Simulation summary

optB88-vdW run on beta-vanadium(V) oxide, isolated sheet, 1L nanosheet finished: E_vac − E_VBM = 9.1 eV
HSE06@PBE run on InAl2N3 (P3m1), Ga substituting for Al (site 1 of 4), 1 in 12 finished: computed width of the largest electronic gap close to E_F = 1.639 eV, computed highest occupied to lowest unoccupied eigenvalue gap = 1.639 eV